- LaY7O12 (I212121), Y(3d5/2) photoemission peak: HSE06 VBM-referenced binding energy (BE) 153.04 eV
- indium disilicate (C2/m), Si(2p) photoemission peak, reference: silicon, in space group 227: r²SCAN VBM-referenced binding energy (BE) 99.34 eV, binding energy shift ΔEB 0.55 eV, initial-state CLS -1.65 eV, final-state part of the XPS binding energy shift 2.20 eV